First-principles data

r2SCAN+rVV10 predicts that Ta_Mo defect in a free-standing 2H-MoS₂ monolayer (remark: a lower bound, as the guest's own compounds aren't counted; not checked against measurements) has a neutral dopant formation energy in Mo-rich conditions with bcc Ta as the dopant reference of -0.35 eV and a neutral dopant formation energy in S-rich conditions with bcc Ta as the dopant reference of -3.13 eV. HSE06 predicts that freestanding monolayer 2H-WSe₂ with NH₂ at the Se site (remark: a lower bound, as the guest's own compounds aren't counted; not checked against measurements) has an E_form (neutral), W-rich, N from N₂(g) and H from H₂(g) of 0.48 eV and an E_form (neutral), Se-rich, N from N₂(g) and H from H₂(g) of 1.45 eV. rev-vdW-DF2 predicts that Nb_S defect in a free-standing 2H-WS₂ monolayer (remark: a lower bound, as the guest's own compounds aren't counted; not checked against measurements) has a neutral dopant formation energy in W-rich conditions with bcc Nb as the dopant reference of 3.43 eV and a neutral dopant formation energy in S-rich conditions with bcc Nb as the dopant reference of 4.68 eV. rev-vdW-DF2 predicts that the in-plane V_Te–V_Te complex in freestanding single-layer 2H-MoTe₂ (remark: not checked against measurements) has an E_f(q = 0), referenced to bulk Te of 4.64 eV, an energy of formation when neutral, molybdenum-rich environment of 4.11 eV and an energy of formation when neutral, tellurium-rich environment of 4.64 eV.